DFT results

Task: estimate the ωB97M-V//ωB97X-D3(BJ) result for gaseous Mo(dmae) (name: (2-dimethylaminoethoxo)molybdenum).
Answer: Mo 5s character of the orbital vacated on vertical ionization 59 %, Mo 4d character of the orbital vacated on vertical ionization 21 %, N 2p character of the orbital vacated on vertical ionization 8 %, proportion of the orbital losing an electron on vertical ionization that is not described by the free atoms' occupied shells 7 % and root-mean-square orbital radius r_rms of the electron removed by vertical ionization 2.0 angstrom

Task: estimate the ωB97M-V//ωB97X-D3(BJ) result for gaseous Mo(NtBu)(NH2) (name: amido(tert-butylimido)molybdenum).
Answer: Mo 5s character of the orbital vacated on vertical ionization 47 %, Mo 4d character of the orbital vacated on vertical ionization 41 %, N 2p character of the orbital vacated on vertical ionization 6 % and root-mean-square orbital radius r_rms of the electron removed by vertical ionization 1.7 angstrom

Task: estimate the ωB97M-V//ωB97X-D3(BJ) result for gaseous Mo(NtBu)(OH) (name: (tert-butylimido)(hydroxo)molybdenum).
Answer: Mo 5s character of the orbital vacated on vertical ionization 49 %, Mo 4d character of the orbital vacated on vertical ionization 39 %, N 2p character of the orbital vacated on vertical ionization 5 %, proportion of the orbital losing an electron on vertical ionization that is not described by the free atoms' occupied shells 4 % and root-mean-square orbital radius r_rms of the electron removed by vertical ionization 1.7 angstrom